Calculations on one Ne atom in sp²-hybridized amorphous BN (at the TS in the bottleneck ring (6 B, 6 N) of one supercell, centered 1.88 Å from the nearest atom of the undistorted network, nearest contact 2.17 Å (Ne–B)) with r2SCAN+rVV10 (remark: the glass is a bond-switching model) yield a net charge on the Ne atom by Bader partitioning of -0.06 e, a maximum atomic displacement of the glass of 0.46 Å and a glass strain energy of 1.05 eV.
With transition-state theory on HSE06-D3(BJ)//r2SCAN+rVV10, we obtain for the reaction MoO2Cl2 → MoO2Cl* + Cl* at a full inhibitor layer of butylphosphonic acid (bound by BuPO3H2 + OH* → PC4H10O3* + H2O; 3.3 per nm²) on a-HfO₂ with a surface OH coverage of 6.7 per nm² (1.19 nm² supercell, gas pressure 10 Pa) (remark: not checked against measurements; an unconfirmed saddle; one patch of a glass that a learned potential made; with estimated vibrations) a decadic logarithm of the rate coefficient in s⁻¹ for reaction out of the adsorbed state at 400 °C of 8.6.